Simulation summary

Calculations on Nb self-diffusion along the Σ3 (112)[1-10] symmetric tilt grain boundary in bcc Nb with RPBE (remark: the same calculation in r2SCAN missed its lab check) yield a migration barrier of the Nb vacancy (along [1-10]) of 0.59 eV, a migration barrier of the Nb vacancy (along [11-1]) of 0.36 eV and a migration barrier of the Nb self-interstitial (along [11-1]) of 0.00 eV.